First-principles data

## ordered ZnSe0.75S0.25(10-116) (space group R3m), Zn4Se3S termination above Zn4Se3S, from the bulk band edges
r²SCAN results
electron affinity: 4.03 eV

## ordered Mg0.5Cd0.5SiAs2(101) (space group I-4), half a plane of As termination above Cd, from the bulk band edges
HSE06 results
electron affinity: 3.23 eV